Calculations on the etch step (*Si)2(*SiI)SiI + I2(g) → (*Si)2SiI2 + *SiI2 (I2 breaking the Si-Si dimer bond) on Si(100)(2×1)-I, one I atop each dimer atom (A = 1.18 nm² per surface cell) with transition-state theory on r²SCAN+rVV10 (remark: this method missed its lab check on barriers; a lower path may exist; includes the strain of a crowded layer) yield a log10 of the rate of crossing the barrier in s⁻¹ (from the gas at 1 Torr, per free site, 25 °C) of -46.8, a log10 of the rate of crossing the barrier in s⁻¹ (from the gas at 1 Torr, per free site, 250 °C) of -25.9, a log10 of the rate of crossing the barrier in s⁻¹ (from the gas at 1 Torr, per free site, 600 °C) of -14.6, a log10 of the rate constant of crossing the barrier in s⁻¹ (from the adsorbed state, 25 °C) of -41.6, a log10 of the rate constant of crossing the barrier in s⁻¹ (from the adsorbed state, 250 °C) of -18.3 and a log10 of the rate constant of crossing the barrier in s⁻¹ (from the adsorbed state, 600 °C) of -5.9.